First-principles data

Q: What does r²SCAN give for In3Ga2AlN3As3 (Cm, monoclinic)?
A: The mean distance from Ga to its nearest neighbour is 1.951 Å and the mean distance from In to its nearest neighbour is 2.282 Å.

Q: What does r²SCAN give for In2AlGaNAs3 (Aem2)?
A: The mean distance from Ga to its nearest neighbour is 2.007 Å.

Task: estimate the r²SCAN result for Cs3AlGa2Bi3H3 (R3, rhombohedral) (remark: doubtful: two programs disagree under PBEsol).
Answer: mean distance from Ga to its nearest neighbour 1.628 Å